Calculations on CrPSiO (Pmc21) (spins up-up-down-down) with optPBE-vdW yield a density of states N(E) averaged over approximately E_F ± 0.4 eV of 0.315 states/eV per atom, a highest spin magnetic moment among all atomic sites of 3.797 μB and a relative energy (ferromagnetic start = 0) of -107.3 meV per Cr atom.

With mBEEF, we obtain for Ga8RuU2 (P4/mmm, No. 123) (remark: not the ground state) a density of states N(E) averaged over approximately E_F ± 0.4 eV of 0.850 states/eV per atom and a degree of spin polarisation around E_F of 38.14 %.

Calculations on PuTl3 (Pm-3m) with HSE06 yield a density of states N(E) averaged over approximately E_F ± 0.4 eV of 1.014 states/eV per atom.

Calculations on PdCrSe4 (P2/m) (no spin) with LDA yield a density of states N(E) averaged over approximately E_F ± 0.4 eV of 0.884 states/eV per atom.

With LDA, we obtain for HoPo (I4/mmm, No. 139) (under biaxial strain of +3% in the (001) plane) a density of states N(E) averaged over approximately E_F ± 0.4 eV of 5.040 states/eV per atom and a highest spin magnetic moment among all atomic sites of 3.297 μB.

Calculations on Zn2Cd4S3Se3 (C2/m, No. 12) with vdW-DF-cx yield a density of states N(E) averaged over approximately E_F ± 0.4 eV of 0.194 states/eV per atom.

Calculations on PtIn2 (I4/mcm, No. 140) (with the lattice vectors of In2Cu) with r2SCAN yield a density of states N(E) averaged over approximately E_F ± 0.4 eV of 0.348 states/eV per atom.

With r2SCAN, we obtain for Cu21Ir2Al (P2/m, No. 10) a density of states N(E) averaged over approximately E_F ± 0.4 eV of 0.351 states/eV per atom.